{"compound": "Pt2Si", "space_group": "I4/mmm", "system": "(100) surface, 9.8 Å film", "method": "PET-OMat-S (machine-learned potential)", "surface energy [J/m²]": 1.5}
{"compound": "ordered Sn0.5Si0.5O2", "space_group": "Cmmm, No. 65", "method": "r2SCAN", "calculated band gap [eV]": 3.0}